Task: estimate the PET-OMat-S (machine-learned potential) result for Al3N2P in No. 156.
Answer: lowest optical phonon at the zone centre (negative if imaginary) 74.45 cm⁻¹

Q: What does PBEsol give for AlOs2V in No. 225?
A: The lowest optical phonon at the zone centre (negative if imaginary) is 195.2 cm⁻¹.

Task: estimate the PBE+D3(BJ) result for InScSiS in No. 156.
Answer: lowest optical phonon at the zone centre (negative if imaginary) 80.90 cm⁻¹

Task: estimate the MACE-MPA-0 (machine-learned potential) result for Ir4GeSi in No. 166.
Answer: lowest optical phonon at the zone centre (negative if imaginary) 86.36 cm⁻¹

Q: What does PBEsol give for Ba2TiO4 in I4/mmm?
A: The lowest optical phonon at the zone centre (negative if imaginary) is -88.21 cm⁻¹ and the mean electronic relative permittivity is 5.274.

Task: estimate the LDA result for AlInSc2N4 in No. 10 (-0.5% biaxial strain in the (001) plane).
Answer: lowest optical phonon at the zone centre (negative if imaginary) 154.2 cm⁻¹, mean electronic relative permittivity 8.418 and long-wavelength refractive index (mean over directions) 2.901

Task: estimate the PBE result for GaAlSb2 in R3m.
Answer: lowest optical phonon at the zone centre (negative if imaginary) 45.70 cm⁻¹

Q: What does SCAN give for a free-standing 2D crystal of TaTe2?
A: The lowest optical phonon at the zone centre (negative if imaginary) is 109.5 cm⁻¹.

Q: What does PBEsol give for NbScO4 in No. 115?
A: The lowest optical phonon at the zone centre (negative if imaginary) is -139.7 cm⁻¹.

Q: What does SevenNet-0 (machine-learned potential) give for MgNb2S6 in P42/mnm?
A: The lowest optical phonon at the zone centre (negative if imaginary) is -102.9 cm⁻¹.

Task: estimate the PET-OMat-S (machine-learned potential) result for RuCuAl in Imma.
Answer: lowest optical phonon at the zone centre (negative if imaginary) -90.22 cm⁻¹

Task: estimate the MACE-MPA-0 (machine-learned potential) result for HfWV2S8 in P2/m.
Answer: lowest optical phonon at the zone centre (negative if imaginary) 54.10 cm⁻¹

Task: estimate the r2SCAN result for InSb in No. 205.
Answer: lowest optical phonon at the zone centre (negative if imaginary) 36.84 cm⁻¹

Q: What does PET-MAD-S 1.6+D3(BJ) (machine-learned potential) give for a free-standing 2D crystal of InBiBr6 (+1.2% biaxial strain in its plane)?
A: The lowest optical phonon at the zone centre (negative if imaginary) is 32.00 cm⁻¹.

Task: estimate the PBEsol result for PbTiCa2O6 in No. 225.
Answer: lowest optical phonon at the zone centre (negative if imaginary) -238.3 cm⁻¹ and mean electronic relative permittivity 5.502

Task: estimate the SevenNet-l3i5 (machine-learned potential) result for Ru2FeV in Fm-3m.
Answer: lowest optical phonon at the zone centre (negative if imaginary) 79.38 cm⁻¹

Q: What does PBEsol+D3 give for wurtzite GaAs (-2% biaxial strain in the (10-10) plane)?
A: The lowest optical phonon at the zone centre (negative if imaginary) is 45.98 cm⁻¹.

Q: What does PBE give for SnSi7 in No. 215 (+0.5% biaxial strain in the (001) plane)?
A: The lowest optical phonon at the zone centre (negative if imaginary) is 97.50 cm⁻¹.

Q: What does MACE-MPA-0 (machine-learned potential) give for BiInAg5O6 in No. 149?
A: The lowest optical phonon at the zone centre (negative if imaginary) is 29.48 cm⁻¹.

Task: estimate the SevenNet-l3i5+D3(BJ) (machine-learned potential) result for ZrCaO3 in No. 156 (+1% biaxial strain in the (0001) plane).
Answer: lowest optical phonon at the zone centre (negative if imaginary) 159.7 cm⁻¹

Q: What does PBE give for CuIrW2 in No. 25?
A: The lowest optical phonon at the zone centre (negative if imaginary) is 80.95 cm⁻¹.

Task: estimate the PET-OMat-S (machine-learned potential) result for K2VNbO6 in P4/mmm.
Answer: lowest optical phonon at the zone centre (negative if imaginary) -494.6 cm⁻¹

Task: estimate the MACE-MPA-0+D3(BJ) (machine-learned potential) result for Zn3CdMgSe5 in No. 160.
Answer: lowest optical phonon at the zone centre (negative if imaginary) 25.70 cm⁻¹

Q: What does PBE give for B2AsSb in No. 115?
A: The lowest optical phonon at the zone centre (negative if imaginary) is 156.0 cm⁻¹.

Task: estimate the PBEsol result for PbSi2Ge3 in No. 119.
Answer: lowest optical phonon at the zone centre (negative if imaginary) 40.92 cm⁻¹

Q: What does PBEsol give for Th3Ge2 in No. 127 (-2.25% biaxial strain in the (001) plane, other dimensions held)?
A: The lowest optical phonon at the zone centre (negative if imaginary) is 61.85 cm⁻¹.

Task: estimate the PET-OMat-S (machine-learned potential) result for a free-standing 2D crystal of HfS2 (+3% biaxial strain in its plane).
Answer: lowest optical phonon at the zone centre (negative if imaginary) 113.0 cm⁻¹

Q: What does PBE+D3(BJ) give for GeSSe in No. 156?
A: The lowest optical phonon at the zone centre (negative if imaginary) is 140.1 cm⁻¹.

Task: estimate the PBEsol result for Hf2GeSiO8 in Cmmm.
Answer: lowest optical phonon at the zone centre (negative if imaginary) 59.19 cm⁻¹, mean electronic relative permittivity 4.526 and long-wavelength refractive index (mean over directions) 2.127

Q: What does PET-OMAD-S (machine-learned potential) give for Ge2C in No. 164?
A: The lowest optical phonon at the zone centre (negative if imaginary) is 80.98 cm⁻¹.

Task: estimate the GFN1-xTB (tight binding) result for a sheet of C (-2% uniaxial strain in its plane, at right angles to a shortest lattice vector).
Answer: lowest optical phonon at the zone centre (negative if imaginary) 758.0 cm⁻¹

Q: What does LDA give for Cd2HgS2Se in No. 156?
A: The lowest optical phonon at the zone centre (negative if imaginary) is 26.96 cm⁻¹.